With DFT-r2SCAN, we obtain for ZrVF6 in Fm-3m a calculated energy band gap of 1.78 eV.
Calculations on the (111) surface of MnIrSi in Pnma with DFT-r2SCAN yield a surface energy σ of 2.00 J/m².
Calculations on Ti4ON in I41md with r2SCAN+DMFT at 600 K with no U on the anions, paramagnetic, from the conductivity under 0.5 eV yield a DMFT plasma frequency from the optical conductivity below 0.5 eV of 4.09 eV.
With DFT-r2SCAN, we obtain for Sr2GaTaO6 in P4/mcc a density of 7.02 g/cm³, a ΔE vs. competing phases of 33 meV per atom and a cohesive energy Ec of 6.16 eV per atom.
With DFT-HSE06, we obtain for BaMgBiF in P4/nmm a frequency of the highest optical mode at Γ calculated with the HSE06 hybrid functional, neglecting LO–TO splitting of 272 cm^-1, a Raman scattering efficiency of the strongest peak above 50 cm⁻¹ (HSE06) of 1341.4 10⁻⁹ per cm and steradian, a HSE06 Raman efficiency summed over all non-longitudinal modes above 50 cm⁻¹ of 2510.4 10⁻⁹ per cm and steradian, an area of the dominant Raman line normalised to that of the whole spectrum, from the HSE06 hybrid functional of 53 % and an ω of the strongest Raman mode in HSE06 of 87 cm^-1.
Calculations on Sr3(AsO4)2 in R-3m with r2SCAN+rVV10 yield a formation energy per atom of -2.58 eV per atom. In the lab, it shows a formation enthalpy of -3317.1 kJ/mol (298 K).
With DFT-r2SCAN, we obtain for rock salt MgSe in Fm-3m an a-axis lattice thermal conductivity at room temperature (r2SCAN, phonon BTE) of 10.79 W/m-K, a b-axis κl at room temperature obtained by solving the BTE with the r²SCAN functional of 10.79 W/m-K, a lattice thermal conductivity κL in the c direction at room temperature from the phonon BTE with the r2SCAN functional of 10.79 W/m-K, a phonon mean-free-path at a normalised accumulated thermal conductivity of 0.5 at room temperature (Peierls–Boltzmann equation, r²SCAN) of 87.7 nm, an isotope-pure κph at room temperature, averaged over directions (BTE, r2SCAN) of 11.15 W/m-K and a four-phonon (4ph) share of scattering among the phonons responsible for heat transport at room temperature from the Peierls–Boltzmann equation in r2SCAN of 20.0 %.
With DFT-r2SCAN, we obtain for Sc5NbRu6 in Immm a spin polarization P of the electric current (P < 0 for minority spin) of 0.00 %, a smallest principal value of the plasma frequency tensor of 5.40 eV, a free-carrier plasma frequency along the direction where it is highest of 6.26 eV, a resistivity × mean free path (ρλ) of 9.7 10⁻¹⁶ Ω m², a minimum ρλ over the transport axes of 8.6 10⁻¹⁶ Ω m² and a worst-axis ρλ product of 10.7 10⁻¹⁶ Ω m².
With r2SCAN, of the electrons alone, at long wavelengths, we obtain for ZrTi2O6 in P1 a birefringence magnitude of 0.195 and a refraction index of 2.431.
With r2SCAN with independent particles and r2SCANh's gap, at long wavelengths, we obtain for wurtz-stannite Cu2CdSiSe4 (gap: own, wavelength: 589, thickness: 500) an independent-particle refractive index in the long-wavelength limit of 2.709 and a long-wavelength birefringence in the independent-particle approximation of 0.063.
With DFT-r2SCAN, we obtain for Mg5Rh6Ge in Immm a density of 7.78 g/cm³, a ΔE vs. competing phases of -10 meV per atom, a cohesive energy Ec of 4.34 eV per atom and a D(EF) of 0.36 per eV per atom.
With the Bethe-Salpeter equation for an X-ray absorption spectrum (on r2SCAN's bands), we obtain for CsAg(NO3)2 in C2/m (remark: at one of N's 2 sites) a Bethe–Salpeter N 1s photoabsorption cross section at the lowest-energy peak of 7.16 Mb.
Calculations on CaMg4Cd2 in P42/mnm with anisotropic Eliashberg theory in r2SCAN yield an anisotropic Migdal–Eliashberg critical temperature Tc (r²SCAN, SOC-corrected where applicable) of 0.3 K.
With r2SCAN, with independent particles, we obtain for layered perovskite Sr2MoO4 in I4/mmm a thin-film extinction coefficient (k) at λ = 365 nm of 0.18 and a film RI at 365 nm of 2.17.
With r2SCAN+rVV10, we obtain for BiIn3Te2(01-12) in P-3m1 an electron work function of 4.29 eV.
Calculations on the (20-1) surface of Y3Pt4Ge6 in P21/m with DFT-r2SCAN yield an electron work function of 4.14 eV.
With DFT-HSE06, we obtain for ZrSiO4 in I41/amd (temperature: 600) a phonon thermal conductivity in the direction of highest conductivity at 600 K from HSE06 Boltzmann transport calculations of 11.40 W/m-K, an average lattice thermal conductivity without isotope scattering at 600 K from the Boltzmann transport equation using HSE06 of 10.10 W/m-K, a τ_4ph⁻¹/τ_tot⁻¹ for heat-carrying phonons at T = 600 K (HSE06, Boltzmann equation) of 8.0 %, a Λ50 at 600 K (phonon BTE, HSE06) of 20.3 nm, a 600 K lattice thermal conductivity (LTC) along a from the Peierls–Boltzmann equation using HSE06 of 9.32 W/m-K and a κ_lat along the b axis at 600 K from the phonon Boltzmann equation in HSE06 of 9.32 W/m-K.
Calculations on HfSnO4 in P2/c with DD-r2SCANH with spin-orbit coupling yield a DD-r2SCANH minimum direct gap minus fundamental gap of 0.04 eV.
With DFT-r2SCAN, we obtain for LaHf3N4 in P63/mmc an rms Fermi velocity of 6.51 10⁵ m/s, a plasma frequency for light polarized along a of 4.75 eV, an intraband plasma frequency for b-axis polarisation of 4.75 eV and an ωp,c of 5.74 eV.
With r2SCAN0, we obtain for α-Zn3V2O8 an electronic dielectric constant of 4.00, a lowest optical phonon frequency at Γ of 101 cm^-1 and a frequency of the highest optical mode at the Γ point (LO–TO splitting included) of 983 cm^-1.
Calculations on Dy6Ni2Si in Immm with DFT-r2SCAN yield a median-to-maximum ratio of the plasma frequencies along the three principal axes of 0.92, a flat-surface solar absorptance of 44 %, a light transmittance τv of a layer of thickness 10 nm under daylight illumination of 26 %, a Q_LSP (−ε′/ε″) at 633 nm of 0.02, an optical reflectivity at a wavelength of 633 nm of 53 % and a difference in reflectivity between polarization directions at a wavelength of 633 nm of 11 points.
With phonons alone in r2SCAN, at 300 K, we obtain for LiCa2Al3 in R-3m an electron mean free path λ at room temperature (r2SCAN) of 6.6 nm.
With DFT-r2SCAN, we obtain for ThSbTe in P4/nmm a formation energy per atom of -1.22 eV per atom.
With DFT-r2SCAN, we obtain for Pd8Te(1 1 0) in I4/mmm a surface energy σ of 1.34 J/m².